DFT results

bare Ir(111), surface Ir atom (bonded to 9 Ir, and to C and W of the adsorbate; 0.2 Å above the adsorbate-free surface's top heavy atom) beside reacted W(CO)6 (split into C4O4W (on Ir) and 2 × CO (on Ir)), coverage 0.98 per nm² | r2SCAN+rVV10 (remark: other products may be lower) | minimum Ir–Ir bond length: 2.71 angstrom | max. Ir-Ir bond distance: 2.86 angstrom | Ir(surface)-C(adsorbate) bond distance: 1.99 angstrom | Ir(surface)-W(adsorbate) bond distance: 2.70 angstrom